Sr2HfTiO6 [Amm2] (-0.75% biaxial strain in the (001) plane) was studied in DFT-PBE (remark: doubtful), where its hole effective mass m_h* harmonically averaged over directions equals 1.301 m0. Within DFT (LDA), Ge3Si3N8 [Pm] (-0.75% strain applied along the [010] axis) (remark: doubtful) is found to have a hole effective mass m_h* harmonically averaged over directions of 1.234 m0. Sn3N4 [P31c] was studied in DFT-PBEsol (remark: doubtful), where its hole effective mass m_h* harmonically averaged over directions equals 1.470 m0. GeSiO4 [Cc] was studied in DFT (LDA) (remark: doubtful), where its hole effective mass m_h* harmonically averaged over directions equals 3.859 m0. Li2PNbS6 [R3] (-1% strain applied along the [1-100] axis) was studied in PBE+D3(BJ) (remark: doubtful), where its hole effective mass m_h* harmonically averaged over directions equals 1.004 m0. Within DFT-PBEsol, GeSi5N8 [R-3m] (remark: doubtful) is found to have a hole effective mass m_h* harmonically averaged over directions of 1.034 m0. Ca2PbSnO6 [Pmm2] (at the lattice parameters of Ca2TiSnO6) was studied in DFT-PBE (remark: doubtful), where its hole effective mass m_h* harmonically averaged over directions equals 1.748 m0. BaPbZrSnO6 [P4mm] (at 5 GPa) was studied in DFT-PBEsol (remark: doubtful), where its hole effective mass m_h* harmonically averaged over directions equals 1.719 m0. Within DFT (r2SCAN), manganite (HMnO2) (4 GPa) (remark: doubtful) is found to have a hole effective mass m_h* harmonically averaged over directions of 2.428 m0. Within DFT-PBEsol, TiSiO4 [P2] (+1.5% [100]/[001] shear strain) (remark: doubtful) is found to have a hole effective mass m_h* harmonically averaged over directions of 2.245 m0. h-BN [P63/mmc] (+1.5% uniaxial strain along [1-100], other dimensions held) was studied in GFN1-xTB (tight binding) (remark: doubtful), where its hole effective mass m_h* harmonically averaged over directions equals 1.270 m0. Within RPBE, hexagonal WO3 [P6/mmm] (+3% strain applied along the [1-100] axis) (remark: doubtful) is found to have a hole effective mass m_h* harmonically averaged over directions of 1.871 m0. Within mBJ, AgInSSe [Cc] (at the lattice parameters of AgGaSSe) is found to have a hole effective mass m_h* harmonically averaged over directions of 0.449 m0. Within RPBE, SnGe3O8 [C2/m] (-0.5% strain applied along the [001] axis) is found to have a hole effective mass m_h* harmonically averaged over directions of 1.360 m0. Al2Te3 [R3] was studied in GLLB-SC, where its hole effective mass m_h* harmonically averaged over directions equals 0.475 m0. BaSe2 [I4/mmm] was studied in DFT-PBE, where its hole effective mass m_h* harmonically averaged over directions equals 0.803 m0.